RPBE gives Co at the Σ9 (221)[1-10] symmetric tilt grain boundary in fcc Cu (areal solute density 1.3 atoms/nm²) (remark: the same calculation in r2SCAN missed its lab check; the solute's site lies off the boundary plane) an E_seg at the most stable site (reference: most stable site in bulk Cu, negative = bound) of 0.00 eV.